{"compound": "W3MoS8", "space_group": "Pmm2", "system": "-2.4% biaxial strain in the (010) plane", "method": "CHGNet 0.3.0+D3(BJ) (machine-learned potential)", "energy relative to the unstrained cell [meV/atom]": 14.65, "mean in-plane stress, positive in tension [GPa]": -5.459}
{"compound": "Mo3Ru3P2", "space_group": "Pm", "method": "PBEsol", "density of states within about 0.2 eV of the Fermi level [states/eV per atom]": 0.736}
{"compound": "Hf2SSe3", "space_group": "C2", "method": "LAK", "remark": "doubtful: it includes the strain energy of another functional's geometry", "formation energy [eV per atom]": -1.28}
{"compound": "LaSrAlTiO6", "space_group": "F-43m", "method": "LDA", "calculated smallest direct gap [eV]": 2.936}
{"compound": "rocksalt VC", "method": "PBEsol", "remark": "without LO-TO splitting", "highest zone-center phonon [cm⁻¹]": 571}
{"compound": "ReMn2Cu3Al6", "space_group": "C2/m", "method": "LDA", "calculated band gap [eV]": 0.00}
{"compound": "W3Ta5", "space_group": "Cmm2", "method": "PET-OMat-S (machine-learned potential)", "remark": "without LO-TO splitting", "highest zone-center phonon [cm⁻¹]": 186}
{"compound": "NbW3Se5Te3", "space_group": "Cm", "system": "+3% biaxial strain in the (100) plane", "method": "PBE+D3(BJ)", "volume [Å³ per atom]": 22.7}